Calculated properties

Formula	Symmetry	Theory	Mean Bader charge (Ir) [e]	Mean Bader charge (Nb) [e]	Mean Bader charge (S) [e]
IrNb4S8	P6_3/mmc	DFT (r2SCAN)	0.55	1.56	-0.85